Calculations on O vacancy with added N near the amorphous Al₂O₃/amorphous InGa₃Zn₂O₈ interface (at a depth of 1.1 Å in amorphous InGa₃Zn₂O₈ from interface 1) with HISS (remark: one site in one model; shallow levels aren't counted; the passivant doesn't stay bonded at the defect; includes a wider rearrangement of the stack; a more oxidized form may be more stable; its depth differs with its charge) yield a stable charge with the Fermi level at the VBM of amorphous InGa3Zn2O8 of 5 e.

Calculations on an O vacancy with added NH near the interface of amorphous HfO2 on amorphous InGa3Zn2O8 (0.2 Å into the amorphous HfO2 from interface 1) with r2SCAN (remark: one site in one model; shallow levels aren't counted; the passivant doesn't stay bonded at the defect; includes a wider rearrangement of the stack; a more oxidized form may be more stable) yield a stable charge with the Fermi level at the VBM of amorphous InGa3Zn2O8 of 6 e and a stable charge with the Fermi level at the CBM of amorphous InGa3Zn2O8 of 4 e.